Crystal, Space group, System, Method, Remark, Result
CaScNi2Al4, Amm2, -, optPBE-vdW, doubtful: it includes the strain energy of another functional's geometry, ΔHf -0.57 eV atom⁻¹
Nb8Ru (101), "I4/mmm, no. 139", 9.2 Å film, WC, -, computed band-gap energy 0.00 eV
Sb4SSeTe4, "R3m, no. 160", "neutral sulfur on the selenium site, 40-atom cell, from the pure elements", r²SCAN+D3(BJ), -, energy of formation 0.00 eV
HfZr2N3, "P-6m2, no. 187", "neutral zirconium on the hafnium site, 48-atom cell", HISS, -, D(E) averaged from about 0.4 eV below to about 0.4 eV above EF 0.180 states/eV per atom
NiSbAs, Pmn21, "(100) surface, 9.3 Å film", r2SCAN, -, D(E) averaged from about 0.2 eV below to about 0.2 eV above EF 0.429 states/eV per atom
In5Te2Se2S, R3m, -, PBEsol, -, D(E) averaged from about 0.4 eV below to about 0.4 eV above EF 0.429 states/eV per atom
HfGeN2O, "Cm, no. 8", "silicon at the nitrogen position (next to 2 Ge and 1 Hf), 1 in 14", r²SCAN+rVV10, -, M_tot per cell 1 μB; largest single-site spin moment (m_max) 0.349 μB
HfTa2Mn3 (110), "P4/mmm, no. 123", 4.3 Å film, PBEsol, -, D(E) averaged from about 0.2 eV below to about 0.2 eV above EF 1.288 states/eV per atom; spin polarization ratio near the Fermi energy -44.18 %; largest single-site spin moment (m_max) 1.720 μB
In2Si2O7, C2/m, "C substituting for O (site 3 of 3), 1 in 28", HLE16, -, computed widest band gap in the vicinity of the Fermi level 2.290 eV; computed E_LUMO − E_HOMO 2.290 eV
Ta2Re2W3, "Cm, no. 8", -, PET-OMAD-S (machine-learned potential), -, isotropic aggregate VS 2.378 km s⁻¹; θD from the mean sound velocity 316.0 K
Sc2Te3, R-3c, "(0001) surface, 6.6 Å film", HSE06, -, surface energy per unit area 0.68 J/m²
NbIr3 (311), "Pm-3m, no. 221", 5.9 Å film, r2SCAN, -, work function φ 4.57 eV
BaOsCoO6, "P312, no. 149", -, PBEsol, -, computed band-gap energy 0.22 eV
ZrNbVGe6, "P2, no. 3", -, PET-OMat-S (machine-learned potential), -, bulk modulus K 130 GPa
Mg3SSe2, Cc, "(010) surface, 12.4 Å film", LDA, -, electron affinity 3.76 eV
SrPdNiZn (11-20), "R3m, no. 160", 6.4 Å film, PBEsol, -, D(E) averaged from about 0.2 eV below to about 0.2 eV above EF 0.663 states/eV per atom
In6AlSb7, "R3, no. 146", "neutral aluminum on the indium site (site 2 of 2), 42-atom cell, from the pure elements", PBEsol, -, energy of formation -0.04 eV
RhPt2Ge4, "C2/m, no. 12", -, PBEsol, -, computed band-gap energy 0.00 eV
TaRh, "Pmma, no. 51", -, r²SCAN+SOC, -, D(E) averaged from about 0.4 eV below to about 0.4 eV above EF 0.787 states/eV per atom
VP2O7, P1, "S substituting for O (site 2 of 4), 1 in 28", HSE06, -, computed widest band gap in the vicinity of the Fermi level 4.003 eV; computed E_LUMO − E_HOMO 4.003 eV; M_tot per cell 4 μB; largest single-site spin moment (m_max) 0.783 μB
Sc4GeS2, "P2_1/m, no. 11", -, r2SCAN, -, D(E) averaged from about 0.4 eV below to about 0.4 eV above EF 0.593 states/eV per atom
Co4NiIn5 (110), "P4/mmm, no. 123", 8.7 Å film, PBEsol, doubtful, total magnetic moment per atom 0.07 μ_B/atom
Mg3S2Se (010), "Immm, no. 71", 5.3 Å film, TASK, -, electron affinity 0.63 eV
Co4BC, "Fdd2, no. 43", -, optB88-vdW, doubtful: it includes the strain energy of another functional's geometry, ΔHf 0.00 eV atom⁻¹